Computed values

At the transition-state theory on optB88-vdW//r2SCAN+rVV10 level, the reaction HfCp(NMe2)3 → Hf(C5H5)(NMe2)2* + NMe2* (HfCp(NMe2)3 = (cyclopentadienyl)tris(dimethylamido)hafnium) at a full inhibitor layer of butyl(dimethylamino)dimethylsilane (bound by SiMe2(nBu)(NMe2) → SiC8H20N* + ½ H2; 2.0 per nm²), less one molecule per cell, on pristine W(110) (1.48 nm² supercell, gas pressure 10 Pa) (remark: not checked against measurements; from a constrained structure, not a true saddle; other bonds change too; the top may be a constrained point on the way into the layer; with estimated vibrations) shows a base-10 logarithm of the per-site net rate in s⁻¹ at 150 °C, assuming no competing reactions of -6.8, a base-10 logarithm of the per-site net rate in s⁻¹ at 250 °C, assuming no competing reactions of -6.8 and a base-10 logarithm of the per-site net rate in s⁻¹ at 350 °C, assuming no competing reactions of -6.9.